DFT results

Within r2SCAN+rVV10, H2 adsorbed on amorphous SiO2 with 4.1 OH per nm², carrying the product of O-H* + Ru(C6H6)(chd) → O-Ru(C6H6)(chd·H)* (1.45 nm² cell) (remark: one patch of a glass that a learned potential made; the precursor's own reaction is doubtful; the reference surface relaxed to a lower form; the slab has a lower form) is found to have a μ_cell(after adsorption) − μ_cell(before adsorption), positive for the positive end outward of -0.02 e Å, a zero-point correction to the adsorption energy, ΔE_ZPE of 0.07 eV and a harmonic entropy change of adsorption, ΔS_ads(250 °C, 1 bar) of -84 J/(mol K).

Within r2SCAN+rVV10, CF3C2H4SH adsorbed on amorphous Si3N4 with 4.3 NH2 and 4.3 NH per nm² (1.16 nm² cell) (remark: one patch of a glass that a learned potential made; the slab has a lower form) is found to have a μ_cell(after adsorption) − μ_cell(before adsorption), positive for the positive end outward of -0.26 e Å, a zero-point correction to the adsorption energy, ΔE_ZPE of 0.03 eV and a harmonic entropy change of adsorption, ΔS_ads(250 °C, 1 bar) of -182 J/(mol K).

H2 adsorbed on a full inhibitor layer of aniline (bound by aniline + OH* → C6H6N* + H2O; 3.9 per nm²) on amorphous Ta2O5 with 4.7 OH per nm² (1.27 nm² cell) was studied in r2SCAN+rVV10 (remark: one patch of a glass that a learned potential made; the slab has a lower form), where its μ_cell(after adsorption) − μ_cell(before adsorption), positive for the positive end outward equals -0.01 e Å, its zero-point correction to the adsorption energy, ΔE_ZPE equals 0.09 eV and its harmonic entropy change of adsorption, ΔS_ads(250 °C, 1 bar) equals -95 J/(mol K).

MoOF4 adsorbed on pristine W(110) (1.13 nm² cell) was studied in r2SCAN+rVV10 (remark: the adsorbed molecule has a nearly broken bond), where its μ_cell(after adsorption) − μ_cell(before adsorption), positive for the positive end outward equals -0.52 e Å, its work function change ΔΦ on adsorption equals 0.83 eV, its zero-point correction to the adsorption energy, ΔE_ZPE equals -0.01 eV and its harmonic entropy change of adsorption, ΔS_ads(250 °C, 1 bar) equals -187 J/(mol K).

Ethanol adsorbed on pristine Co(0001) (0.84 nm² cell) was studied in r2SCAN+rVV10, where its μ_cell(after adsorption) − μ_cell(before adsorption), positive for the positive end outward equals 0.55 e Å, its work function change ΔΦ on adsorption equals -1.18 eV, its zero-point correction to the adsorption energy, ΔE_ZPE equals 0.02 eV and its harmonic entropy change of adsorption, ΔS_ads(250 °C, 1 bar) equals -148 J/(mol K).

RuO4 adsorbed on amorphous Al2O3 with 7.2 × 10¹⁴ F atoms/cm² (1.11 nm² cell) was studied in r2SCAN+rVV10 (remark: one patch of a glass that a learned potential made; the slab has a lower form), where its μ_cell(after adsorption) − μ_cell(before adsorption), positive for the positive end outward equals 0.45 e Å, its zero-point correction to the adsorption energy, ΔE_ZPE equals 0.03 eV and its harmonic entropy change of adsorption, ΔS_ads(250 °C, 1 bar) equals -153 J/(mol K).

Within r2SCAN+rVV10, NH3 adsorbed on a full inhibitor layer of acetic acid (bound by AcOH → C2H3O2* + ½ H2; 6.7 per nm²) on bare Cu(111) (1.48 nm² cell) (remark: includes a rearrangement of the surface) is found to have a μ_cell(after adsorption) − μ_cell(before adsorption), positive for the positive end outward of 0.15 e Å, a work function change ΔΦ on adsorption of -0.18 eV, a zero-point correction to the adsorption energy, ΔE_ZPE of 0.16 eV and a harmonic entropy change of adsorption, ΔS_ads(250 °C, 1 bar) of -165 J/(mol K).

Methoxo(methyl)bis(methylcyclopentadienyl)hafnium adsorbed on bare cubic TaN(100), distorted (1.54 nm² cell) was studied in r2SCAN+rVV10 (remark: a structure isn't fully relaxed; its electronic state is in doubt; the ideal slab's distortion is peculiar to this cell), where its μ_cell(after adsorption) − μ_cell(before adsorption), positive for the positive end outward equals 0.58 e Å, its work function change ΔΦ on adsorption equals -0.77 eV, its zero-point correction to the adsorption energy, ΔE_ZPE equals 0.06 eV and its harmonic entropy change of adsorption, ΔS_ads(250 °C, 1 bar) equals -261 J/(mol K).

Within r2SCAN+rVV10, methanethiol adsorbed on bare Mo(110) (1.12 nm² cell) is found to have a μ_cell(after adsorption) − μ_cell(before adsorption), positive for the positive end outward of 0.50 e Å, a work function change ΔΦ on adsorption of -0.83 eV, a zero-point correction to the adsorption energy, ΔE_ZPE of 0.05 eV and a harmonic entropy change of adsorption, ΔS_ads(250 °C, 1 bar) of -170 J/(mol K).

(cyclopentadienyl)trimethoxohafnium adsorbed on Mo native oxide, modeled as a-MoO3 with 4.1 OH/nm² (1.46 nm² cell) was studied in r2SCAN+rVV10 (remark: includes a rearrangement of the surface; one patch of a glass that a learned potential made), where its μ_cell(after adsorption) − μ_cell(before adsorption), positive for the positive end outward equals 0.85 e Å, its zero-point correction to the adsorption energy, ΔE_ZPE equals 0.12 eV and its harmonic entropy change of adsorption, ΔS_ads(250 °C, 1 bar) equals -279 J/(mol K).

Butanal adsorbed on OH-terminated a-WO3 (4.1 OH/nm²) as a model for tungsten native oxide (1.46 nm² cell) was studied in r2SCAN+rVV10 (remark: one patch of a glass that a learned potential made), where its μ_cell(after adsorption) − μ_cell(before adsorption), positive for the positive end outward equals 0.48 e Å, its zero-point correction to the adsorption energy, ΔE_ZPE equals 0.06 eV and its harmonic entropy change of adsorption, ΔS_ads(250 °C, 1 bar) equals -174 J/(mol K).

Within r2SCAN+rVV10, H2 adsorbed on AlN(0001) with its topmost Al atoms 75% NH2-capped and 25% NH3-capped, following MoF6 chemisorption via N-H* + MoF6 → N-MoF5* + HF (1.00 nm² cell) (remark: the polar slab has an unscreened field; the precursor's own reaction is doubtful; the reference surface relaxed to a lower form) is found to have a μ_cell(after adsorption) − μ_cell(before adsorption), positive for the positive end outward of 0.03 e Å, a zero-point correction to the adsorption energy, ΔE_ZPE of 0.06 eV and a harmonic entropy change of adsorption, ΔS_ads(250 °C, 1 bar) of -78 J/(mol K).

Within r2SCAN+rVV10, MoO2Cl2 adsorbed on adsorbate-free amorphous HfO2 (1.19 nm² cell) (remark: one patch of a glass that a learned potential made) is found to have a μ_cell(after adsorption) − μ_cell(before adsorption), positive for the positive end outward of -0.33 e Å, a zero-point correction to the adsorption energy, ΔE_ZPE of 0.03 eV and a harmonic entropy change of adsorption, ΔS_ads(250 °C, 1 bar) of -192 J/(mol K).

Within r2SCAN+rVV10, (cyclopentadienyl)trimethoxohafnium adsorbed on bare Ru(0001) (1.01 nm² cell) is found to have a μ_cell(after adsorption) − μ_cell(before adsorption), positive for the positive end outward of 0.73 e Å, a work function change ΔΦ on adsorption of -1.32 eV, a zero-point correction to the adsorption energy, ΔE_ZPE of 0.04 eV and a harmonic entropy change of adsorption, ΔS_ads(250 °C, 1 bar) of -288 J/(mol K).

Within r2SCAN+rVV10, aniline adsorbed on H-covered Si0.5Ge0.5(100)-(2×1) in which both atoms of every dimer carry one H each (1.22 nm² cell) (remark: one random arrangement of the alloy) is found to have a μ_cell(after adsorption) − μ_cell(before adsorption), positive for the positive end outward of 0.03 e Å, a zero-point correction to the adsorption energy, ΔE_ZPE of 0.02 eV and a harmonic entropy change of adsorption, ΔS_ads(250 °C, 1 bar) of -153 J/(mol K).

Within r2SCAN+rVV10, bis(cyclopentadienyl)ruthenium adsorbed on (0001)-oriented 4H-SiC whose topmost Si atoms each carry one chemisorbed H (0.98 nm² cell) (remark: on the hexagonally stacked one of this polytype's two terraces) is found to have a μ_cell(after adsorption) − μ_cell(before adsorption), positive for the positive end outward of 0.06 e Å, a zero-point correction to the adsorption energy, ΔE_ZPE of 0.01 eV and a harmonic entropy change of adsorption, ΔS_ads(250 °C, 1 bar) of -155 J/(mol K).

Within r2SCAN+rVV10, trimethylaluminium adsorbed on TiN(111) capped by 1 ML O in the next-layer N positions, with one in three O bearing H (0.93 nm² cell) is found to have a μ_cell(after adsorption) − μ_cell(before adsorption), positive for the positive end outward of -0.51 e Å, a work function change ΔΦ on adsorption of 1.00 eV, a zero-point correction to the adsorption energy, ΔE_ZPE of 0.09 eV and a harmonic entropy change of adsorption, ΔS_ads(250 °C, 1 bar) of -212 J/(mol K).

(1-ethyl-1,4-cyclohexadiene)(ethylbenzene)ruthenium adsorbed on pristine Pt(111) (1.07 nm² cell) was studied in r2SCAN+rVV10 (remark: crowded by its periodic images; its electronic state is in doubt; the adsorbed molecule has a nearly broken bond), where its μ_cell(after adsorption) − μ_cell(before adsorption), positive for the positive end outward equals 1.13 e Å, its work function change ΔΦ on adsorption equals -1.92 eV, its zero-point correction to the adsorption energy, ΔE_ZPE equals -0.08 eV and its harmonic entropy change of adsorption, ΔS_ads(250 °C, 1 bar) equals -240 J/(mol K).

H2 adsorbed on Si(100)-(2×1), with one H on each dimer atom (1.18 nm² cell) was studied in r2SCAN+rVV10, where its μ_cell(after adsorption) − μ_cell(before adsorption), positive for the positive end outward equals 0.00 e Å, its zero-point correction to the adsorption energy, ΔE_ZPE equals 0.03 eV and its harmonic entropy change of adsorption, ΔS_ads(250 °C, 1 bar) equals -65 J/(mol K).

SiH4 adsorbed on Ge(100)-2×1:H, with a single H on every dimer atom (1.28 nm² cell) was studied in r2SCAN+rVV10, where its μ_cell(after adsorption) − μ_cell(before adsorption), positive for the positive end outward equals 0.00 e Å, its zero-point correction to the adsorption energy, ΔE_ZPE equals 0.04 eV and its harmonic entropy change of adsorption, ΔS_ads(250 °C, 1 bar) equals -103 J/(mol K).